Computed values

Ca$_2$MnI$_6$ in No. 162
functional: r²SCAN+rVV10
volume: 38.1 Å³ per atom